Task: estimate the PBEsol+DMFT result for MnBaSO (space group No. 11) ((010)-plane biaxial strain: +2%).
Answer: largest lasting moment of a d shell in the paramagnet 4.749 μB and largest instantaneous moment of a d shell 4.776 μB

Task: estimate the PBEsol+DMFT result for AuNiIrBa (space group No. 160) (lattice fixed to that of BaIrNiCu).
Answer: largest lasting moment of a d shell in the paramagnet 0.123 μB, largest instantaneous moment of a d shell 1.006 μB and mass enhancement of the quasiparticles 1.226

Q: What does PBEsol+DMFT give for Zn₄Mn (space group No. 229) (remark: not the ground state)?
A: The largest lasting moment of a d shell in the paramagnet is 2.653 μB and the largest instantaneous moment of a d shell is 2.899 μB.

Task: estimate the PBEsol+DMFT result for CuNi₄Sc (space group No. 216).
Answer: largest lasting moment of a d shell in the paramagnet 0.138 μB, largest instantaneous moment of a d shell 1.009 μB and mass enhancement of the quasiparticles 1.562

Task: estimate the PBEsol+DMFT result for TiZrCa₂N₄ (space group No. 99).
Answer: largest lasting moment of a d shell in the paramagnet 0.046 μB and largest instantaneous moment of a d shell 1.354 μB

Q: What does PBEsol+DMFT give for La₂Pd₂PBiO₂ (space group No. 99) (10 GPa)?
A: The largest lasting moment of a d shell in the paramagnet is 0.013 μB, the largest instantaneous moment of a d shell is 0.762 μB and the mass enhancement of the quasiparticles is 1.016.

Q: What does PBEsol+DMFT give for Ni₆ZrP₄ (space group No. 187)?
A: The largest lasting moment of a d shell in the paramagnet is 0.039 μB, the largest instantaneous moment of a d shell is 1.006 μB and the mass enhancement of the quasiparticles is 1.187.

Q: What does PBEsol+DMFT give for Rh₃ScB₂ (space group No. 191) (+4.5% shear deformation between [0001] and [11̄00])?
A: The largest lasting moment of a d shell in the paramagnet is 0.040 μB, the largest instantaneous moment of a d shell is 1.236 μB and the mass enhancement of the quasiparticles is 1.064.

Task: estimate the PBEsol+DMFT result for VPb2I6 (space group C2/m) (on the lattice of VSn2I6).
Answer: largest lasting moment of a d shell in the paramagnet 3.009 μB and largest instantaneous moment of a d shell 3.090 μB

Q: What does PBEsol+DMFT give for GaNiIrLi (space group No. 44)?
A: The largest lasting moment of a d shell in the paramagnet is 0.085 μB, the largest instantaneous moment of a d shell is 0.992 μB and the mass enhancement of the quasiparticles is 1.259.

Task: estimate the PBEsol+DMFT result for RhTi₂ (space group No. 139) ((001)-plane biaxial strain: -3.6%).
Answer: largest lasting moment of a d shell in the paramagnet 0.045 μB, largest instantaneous moment of a d shell 1.620 μB and mass enhancement of the quasiparticles 1.138

Task: estimate the PBEsol+DMFT result for W₃Ti₂C₅ (space group No. 38).
Answer: largest lasting moment of a d shell in the paramagnet 0.144 μB, largest instantaneous moment of a d shell 1.528 μB and mass enhancement of the quasiparticles 1.058